Computed values

Q: What does rev-vdW-DF2 give for solid Zr2(C8H20N2Si)4 (C8H20N2Si has SMILES CC(C)[N-][Si](C)(C)[N-]C(C)C) (crystal of discrete molecules packed in P21/c, 4 f.u. in the primitive cell)?
A: The mean Zr-N bond length is 2.208 Å, the mean bridged Zr-Zr distance is 3.524 Å, the shortest intermolecular H-H contact is 2.03 Å, the shortest intermolecular C-H contact is 2.73 Å and the shortest intermolecular C-C contact is 3.49 Å.